## CrScF₆(100) in Fm3̄m, #225, terminated by F over ScCrF₄
r2SCAN+U results
surface energy: 0.85 J/m2